We ran HSE06+D3 on NSF$_3$ (Pnma, orthorhombic) and found that its calculated energy band gap is 6.4 eV.
We ran DFT-r2SCAN on V$_2$O$_5$ (Pnma, orthorhombic) and found that its magnetization M is 0.0 μ_B/atom.
We ran r2SCAN+rVV10 on Sc$_4$GeSe$_3$ (I4/mmm, tetragonal) and found that its calculated energy band gap is 0.0 eV.
We ran DFT-r2SCAN on P at an interstitial site (P$_\text{i}$) in ordered Hf$_{0.8}$Ti$_{0.2}$N (R$\bar{3}$m, rhombohedral) and found that its change in total magnetization of the cell upon insertion of one P atom is 0.00 Bohr magnetons.
When Fe at an interstitial site (Fe$_\text{i}$) in MgHg$_2$Se$_3$ (Imm2, orthorhombic) is calculated with r2SCAN+rVV10 (remark: may include the filling of a band), the interstitial iron binding energy is -1.96 eV.
We ran r2SCAN+rVV10 on CuInSnS$_4$ (P4$_3$22, tetragonal) and found that its magnetization M is 0.0 μ_B/atom.
We ran DFT-PBEsol on F at an interstitial site (F$_\text{i}$) in Ta$_5$Ge$_3$ (I4/mcm, tetragonal) and found that its interstitial fluorine binding energy is 0.45 eV, its relaxation volume of one F interstitial is 11.6 Å³ and its change in total magnetization of the cell upon insertion of one F atom is 0.00 Bohr magnetons.
We ran r2SCAN+rVV10 on Ca5Ge2Bi (I4/mcm) (remark: the magnetic order is undecided) and found that its maximum local magnetic moment is 0.06 Bohr magnetons, its saturation magnetization is 0.05 T and its magnitude of the spin polarisation P at the Fermi energy is 31 %.
We ran r2SCAN+rVV10, against HSE06's band edges on H at an interstitial site (H$_\text{i}$) in Bi$_2$OS$_2$ (P4/nmm, tetragonal) and found that its formation energy of H_i⁺ at the VBM is -0.05 eV.
When Y$_2$Te$_3$ (Fddd, orthorhombic) (no spin) is calculated with r2SCAN+rVV10, the formation energy per atom is -1.7 eV/atom.
When Tb$_2$FeCo$_2$ (Immm, orthorhombic) is calculated with DFT-r2SCAN, the cell volume per atom is 18 Å^3/atom.
We ran DFT-r2SCAN on a (10$\bar{1}$2)-oriented surface of AlB2-type ScB$_2$ and found that its workfunction is 3.9 eV. In experiments on ScB2 (P6/mmm), the work function is 2.8 eV (Richardson value, stabilized emission, thermionic emission).
We ran DFT-PBEsol on V$_2$Cr$_2$C$_3$ (C2/m, monoclinic) and found that its crystallographic density D$_x$ is 6.06 g/cm³, its formation energy ΔE$_{cp}$ relative to the most competing phases is 48 meV/atom and its N(E$_F$) is 0.67 per eV per atom.
When FeIr4 (I4/m) is calculated with DFT-r2SCAN, the crystallographic density D$_x$ is 19.76 g/cm³, the formation energy ΔE$_{cp}$ relative to the most competing phases is 19 meV/atom, the E$_{coh}$ is 6.71 eV/atom and the N(E$_F$) is 0.74 per eV per atom.
When ScNi$_3$As$_2$ (C2/m, monoclinic) is calculated with DFT (LDA), the formation energy per atom is -0.7 eV/atom.
We ran DFT-r2SCAN on V$_5$Pt (C2/m, monoclinic) (remark: 41% if the elements aren't told apart) and found that its fraction of the Wulff shape covered by the predominant {hkl} family is 18 %.